Calculated properties

formula  symmetry  case  method  remark  result
gaseous SiBr4  -  name: silicon tetrabromide  CCSD(T)//ωB97X-D3(BJ)  not checked against measurements  vertical electron affinity (VEA) 0.00 eV; adiabatic electron affinity (EA_a) 1.13 eV; anion vertical electron detachment energy (VEDE) 2.79 eV
amorphous HfO2 between TiN(001) electrodes with 5.2 more O per nm²  -  Hf atom (bonded to 6 O at 1.99 to 2.24 Å and 1 Cl at 2.90 Å; bonded to the added Cl; 3.0 Å into the amorphous HfO2 from the electrode's outer plane) at Cl on N's site (in the electrode's outer plane) in a stack  LAK ΔSCF on r²SCAN geometries  atoms' shifts narrowly missed their lab check; one small model of the interface; the stack has a lower, rebuilt form; includes a wider rearrangement of the stack; atoms move off their sites; the oxide's binding energies are probably too high  ΔBE (Hf 4f, Fermi-referenced solid minus vacuum-referenced HfF4 gas) -8.28 eV
IGZO  P2/m, No. 10  antimony substitutional on gallium (Sb_Ga), ordered cation arrangement, net magnetization 1 μB (q = +1), 0 μB (q = 0)  DD-r²SCAN  one charge is never the lowest (negative U); such values missed their lab check  PL band width W(0 K) for hole capture by the 0 state 0.49 eV
acetic acid adsorbed on bare α-Al2O3(0001)  -  not dissociated, surface concentration 0.73E14 cm-2  RPA+rSE@PBEsol//r²SCAN+rVV10  at best metastable, as a reacted form is lower in r2SCAN+rVV10  adsorption energy E_ads (negative = exothermic) -1.62 eV
cation–anion codoped Pca2₁ HfO2 (Sc on 6.25% of cation sites, F on 3.12% of anion sites)  -  mechanically free, single SQS configuration Hf30Sc2O62F2, uniform polarization flip, spacer layers turn polar and polar layers turn into spacers  DFT (LDA)  not checked against measurements  relative energy of the reversed state (initial state = 0, dopants not redistributed) 35.8 meV per formula unit; spontaneous polarization Ps (half the switched charge along c) 54.7 μC cm⁻²
rupture of the Si–N linkage upon HF2⁻ attack on SiF3–NHSiH3 (a molecular model of silicon nitride) in aqueous media  -  no further explicit waters, etchant at 1 mol/L, associative path  ωB97M-V/C-PCM//B3LYP-D4  this method missed its lab check; with so few waters the separated reactants lie too high, so the etchant seems too reactive; ωB97M-V's Si-N barriers are far below those from measured etch rates  effective activation Gibbs energy at 25 °C (maximum rise above the lowest preceding minimum, reactants included) 42.4 kJ mol⁻¹; log10 of the Eyring rate constant per bond (s⁻¹) at 25 °C and 1 M etchant 5.4
β-Ga2O3  C2/m  Zn on Ga's site, charge 0, spin 1/2, on the Ga site with 4 O at a mean 1.84 Å, about Cs symmetry, nucleus: Ga with 6 O at 1.88 to 2.10 Å, 4.35 Å from the atom with the most spin, mean of 2 alike  DFT-HSE06  the sign means little, as η is near 1  e²qQ/h for ⁶⁹Ga 16.4 MHz; EFG asymmetry parameter η 0.99
RhSi(011) surface process Si2H6* + Cl* → SiH3SiH2* + HCl* (terminating layer Si, MnP-type crystal, axis order b < a < c)  -  -  harmonic transition-state theory on optB88-vdW//rev-vdW-DF2  the same calculation in rev-vdW-DF2 missed its lab check on barriers; an adsorbate has partly split; further bonds break past the saddle  log10 of the reverse rate constant in s⁻¹ at 300 °C, per site at unit coverages 4.9
gas-phase dissociative ionization e⁻ + AuMe3(PMe3) → AuMe3 + PMe3⁺ + 2 e⁻  -  -  ωB97M-V//ωB97X-D3(BJ)  not checked against measurements  0 K thermochemical threshold energy 9.64 eV
amorphous WO3 with 4.1 OH per nm² (a model of tungsten's native oxide)  -  reaction C3H9OSi* + H* → C3H10OSi at a full inhibitor layer of (dimethylamino)trimethylsilane (bound by SiMe3(NMe2) + H* → SiC3H9* + C2H7N; 2.7 per nm²), 1.46 nm² cell  rev-vdW-DF2//r²SCAN+rVV10  r2SCAN+rVV10 missed its lab check on layers' densities and losses; one patch of a glass that a learned potential made  ΔEr (gaseous product desorbed) 2.44 eV
peroxide state of self-trapped holes (charge +2) in amorphous Ga-Zn oxide with cation ratio Ga:Zn = 5:1  -  located within a few Å of an O atom contributing to the VBM, whose bonds were originally 1.88 and 1.91 Å to Ga and 1.92 Å to Zn, εF at the CBM, relative to the defect-free host  DFT-r2SCAN  a learned potential made the glass; not checked against measurements, and a related check on crystals missed; one site in one model; the holes would rather be in the valence band  energy required to form the defect in charge state +2 4.62 eV
reaction Ir(acac)3* → Ir(CH3C(O)CC(CH3)O)(acac)2* + H* on Ir(111) precovered with 7.4 Si per nm²  -  1.61 nm² cell, acac: acetylacetonate  r²SCAN+rVV10//rev-vdW-DF2  the same calculation in rev-vdW-DF2 missed its lab check on clean surfaces' barriers  intrinsic activation energy of the surface step, from the adsorbed reactant 0.88 eV; saddle-point energy with respect to the gaseous reactant -1.87 eV; TS energy shift, covered minus clean surface, gas-referenced 0.69 eV
1L-MoS2 after adsorption of 11.5 F/nm²  -  removal of one surface atom as SF4(g), surface area of 1.40 nm² per cell  HSE06//r²SCAN+rVV10  not checked against measurements; a rebuilt layer, which a real surface needn't reach; an upper bound; its electronic state is in doubt  removal energy at the easiest site found, with any ligands taken from the surface 7.54 eV
rhodium metal  Fm-3m, No. 225  isolated 0.27 nm thick (110) slab, 2 monolayers, 300 K, transport along [1-10]  RPBE on rescaled r²SCAN geometries  not checked against measurements  ballistic-limit G/W 6.93 G₀/nm; ballistic conductance per unit cross-sectional area 1.97 ×10¹⁵ S/m²; ballistic conductance per unit area relative to bulk 0.872; electrical conductivity normalized to the bulk value for the same constant relaxation time 0.841
bare Pnma-NiSi(010) (shortest cell edge along b)  -  Br atom (in Br3Si; bonded to Si, and to Ni of the surface) of reacted SiBr4 (split into Br3Si (on Ni and Si) and Br (on Si)), surface coverage 0.89 nm⁻²  r²SCAN ΔSCF on r²SCAN+rVV10 geometries  not checked against measurements; the thin slab distorts; the surface is metastable, as it has a lower form; other products may be lower  Br 3d5/2 binding energy plus the adsorbate-free surface's work function minus the 3d5/2 binding energy of Br bonded to Si in gaseous SiBr4 -2.12 eV; Br 3d5/2 initial-state shift vs. Si-bound Br in SiBr4(g), adsorbate-free surface work function added 0.22 eV; final-state effect on the Br 3d5/2 core-electron binding energy shift from Br bonded to Si in gaseous SiBr4, with energy scales aligned by adding the adsorbate-free surface's work function -2.34 eV
gaseous IrO2Br  -  name: bromodioxoiridium  ωB97M-V//ωB97X-D3(BJ)  -  O 2p component of the MO hosting the attached electron after geometry relaxation of the anion 51 %; Ir 5d component of the MO hosting the attached electron after geometry relaxation of the anion 48 %; r_rms of the extra electron's orbital in the relaxed anion 1.4 angstrom
NiF(OH)(g) dissociating to NiF(g) and OH(g)  -  -  CCSD(T)//ωB97X-D3(BJ)  not checked against measurements  bond dissociation energy at 0 K 4.23 eV
cleavage of iodine from surface-bound SiI2CH2CHCH2, with SiICH2CHCH2 and I both staying adsorbed, on CoSi2(111) terminated by silicon  -  -  harmonic transition-state theory on RPBE//rev-vdW-DF2  -  log₁₀ of the forward rate constant kf (s⁻¹) at 200 °C 10.4; log₁₀ of the forward rate constant kf (s⁻¹) at 300 °C 10.8; log₁₀ of the forward rate constant kf (s⁻¹) at 400 °C 11.0; log10 of the reverse rate constant in s⁻¹ at 300 °C, per site at unit coverages 7.9
native copper oxide modeled as Cu2O(100) with 5.6 bridging OH nm⁻²  -  reaction Ru(EtCp)2 → C14H17Ru* + H* (by C-H scission, and then H2O leaves to the gas; Ru(EtCp)2 = bis(ethylcyclopentadienyl)ruthenium) at a full inhibitor layer of (dimethylamino)trimethylsilane (bound by SiMe3(NMe2) + H* → SiC3H9* + C2H7N; 2.8 per nm²), less one molecule per cell,, A = 1.43 nm², P = 10 Pa  transition-state theory on rev-vdW-DF2//r²SCAN+rVV10  not checked against measurements; from a constrained structure, not a true saddle; the highest top is that of the by-product's leaving; the true top may be higher; with estimated vibrations  log10 of the net rate per site in s⁻¹ at 150 °C, ignoring competing reactions -13.5; log10 of the net rate per site in s⁻¹ at 250 °C, ignoring competing reactions -11.2; log10 of the net rate per site in s⁻¹ at 350 °C, ignoring competing reactions -9.6
decomposition of surface-bound CH3CH2C(O)CHCHCHC to surface-bound CH3CH2C(O)CHCCHC and hydrogen adatom on Ru(0001)  -  -  optB88-vdW//rev-vdW-DF2  the same calculation in rev-vdW-DF2 missed its lab check  intrinsic activation energy of the surface step, from the adsorbed reactant 0.37 eV
amorphous InGaZnO_x (In/Ga/Zn molar ratio 1/2/1)  -  In atom (bonded to 4 O; to 5 O without the defect; 3.68 Å from the defect) at interstitial H (charge +1; as a hydroxyl; nearest metals Ga at 2.5 Å, In at 2.7 Å, Zn at 2.7 Å, In at 2.9 Å and Ga at 2.9 Å)  DFT-r2SCAN  such values missed their lab check, which had only other elements; a learned potential made the glass  C_Q (e²qQ/h) of ¹¹⁵In 183 MHz; EFG asymmetry parameter η 0.41
ZrO2 (polar orthorhombic, Pca2_1) co-doped with Gd on 6.25% and Sc on 6.25% of cation sites, with charge-compensating vacancies on 3.12% of the O sublattice  -  zero pressure, single Zr28Gd2Sc2O62 SQS realization, uniform (no nucleation or domain walls) switching via Pbcm with through-plane O displacement past the cations  r²SCAN+rVV10  not checked against measurements; a more distorted form of the stress-free polar phase is lower  transition-state energy for polarization switching, relative to the initial polar state 137.0 meV per formula unit; relative energy of the reversed state (initial state = 0, dopants not redistributed) -2.3 meV per formula unit; spontaneous polarization Ps (half the switched charge along c) 70.0 μC cm⁻²
P21/c ZrO2 with 6.25% of the cations replaced by Cd, charge-balanced by O vacancies at 3.12% site concentration  -  zero pressure, one Zr30Cd2O62 SQS  DFT-PBEsol  not checked against measurements  short lattice constant of the pseudocubic cell 5.149 angstrom; intermediate axis length of the pseudocubic unit cell 5.192 angstrom; longest edge of the pseudocubic cell 5.321 angstrom
otherwise clean Si(001)-(2×1) with one C substituent in the nearest equivalent top site unbonded to the site  -  reaction SiH2* → SiH* + H* (decomposition of an adsorbed fragment; the group's H moves to a surface Si atom that is bonded to its site) bridging neighbouring atoms of two dimers in one row (Si and Si), A = 2.36 nm² per surface cell  HSE06-D3(BJ)//r²SCAN+rVV10  not checked against measurements  reaction energy for forming the product at the most favourable site found -0.47 eV